Computed values

Compound  Symmetry  Method  Result
Rb2HgCdSb2  No. 187  r2SCAN+rVV10  ΔHf -0.47 eV/atom
Hf2MnFe  Fm-3m  DFT-r2SCAN  interband contribution to ε2 at 3 eV 14; interband contribution to ε2 at 5 eV 10